Calculated properties

aluminum niobate (Pnc2) by DFT (LDA) (remark: doubtful) => average electron effective mass 3.08 m0
AlSiTe₃ (P-31m) by rVV10 (remark: without LO-TO splitting) => maximum zone-center phonon frequency (no LO-TO splitting) 476 cm-1
Zr₂NbC₂N (P-3m1) by DFT-PBEsol => V/N 11.8 Å³ per atom
Pt₄Al₃Sn₅ (P-43m) by DFT-r2SCAN => crystal density 9.897 g/cm^3, average nearest-neighbour interatomic distance 2.681 angstrom, a 6.250 angstrom, average distance d_avg from Sn to the 4 nearest atoms 2.722 angstrom, average distance d_avg from Al to the 4 nearest atoms 2.681 angstrom